We ran r2SCAN+rVV10 on CsRbNpCl6 (P-31c, no. 163) and found that its computed electronic band gap is 1.85 eV.
We ran DFT (r2SCAN) on Ba4OF6 (P6_3mc, no. 186) and found that its ratio of bulk modulus to shear modulus is 5.17, its longitudinal sound velocity vL is 3.32 km/s, its vt is 1.30 km/s, its average speed of sound is 1.48 km/s, its θD is 162 K and its lower limit of lattice thermal conductivity is 0.45 W m⁻¹ K⁻¹.